Computed values

1. interstitial hydrogen in an m-HfO2(010) stack contacted on both sides by TiN(001) electrodes, with an O excess of 3.7 nm⁻², 2.2 Å from the electrode's outer plane at interface 1, 9.4×10¹³ per cm²: HSE (remark: one site in one model; not checked against measurements) ΔEf at the gate-electrode Fermi level, H2 molecules as reference 0.19 eV
2. interstitial O in a stack of amorphous ZrO2 between TiN(001) electrodes with 5.2 more O per nm², 9.1 Å from the electrode's outer plane at interface 2, in the amorphous ZrO2, 8.6×10¹³ per cm²: LAK (remark: one site in one model; the defect moves or rebonds away from this site; includes a wider rearrangement of the stack; a lone defect's would differ; only one void was searched; not checked against measurements) ΔEf at the gate-electrode Fermi level, O2 molecules as reference -2.36 eV